First-principles data

We ran rev-vdW-DF2//r2SCAN+rVV10 on the reaction MoCl5 → MoCl4* + Cl* at a full inhibitor layer of acetic acid (bound by AcOH → C2H3O* + O* + ½ H2; 3.9 per nm²) on clean Mo(110) (1.54 nm² supercell) (remark: not checked against measurements; from a constrained structure, not a true saddle) and found that its TS energy relative to separated reactants is -1.92 eV. When the reaction [C5H7O2]* + Ru(C6H6)(chd) → [C5H7O2]Ru(C6H6)* + chd (Ru(C6H6)(chd) = (benzene)(1,3-cyclohexadiene)ruthenium) at a full inhibitor layer of acetylacetone (enol) (bound by Hacac + NH2* → C5H7O2* + NH3; 3.4 per nm²) on amorphous Si3N4 with 4.3 NH2 and 4.3 NH per nm² (1.16 nm² cell) is calculated with optB88-vdW//r2SCAN+rVV10 (remark: not checked against measurements; from a constrained structure, not a true saddle; its edge-sharing tetrahedra may be unusually reactive; one patch of a glass that a learned potential made; the products lie above the transition state; the slab has a lower form), the TS energy relative to separated reactants is 1.82 eV.